Ge3Si5 (P-4m2), +3.6% biaxial strain in the (110) plane by GFN1-xTB (tight binding) -> strain energy 20.36 meV/atom, avg. in-plane stress (+ = tension) 3.760 GPa